Computed values

CoSi (P213, #198), I_{i} migration, I on a Si site with the Si atom pushed out at rest, highest saddle for 3D diffusion, I coordinated by 4 Co and 2 Si, host Co and Si displaced from lattice sites; r²SCAN; minimum I-Co distance: 2.16 Å; minimum I-Si distance: 2.30 Å; distance from I to the nearest ideal Si lattice site (vacant): 1.16 Å; I displacement from the center of the nearest Co vacancy: 1.3 Å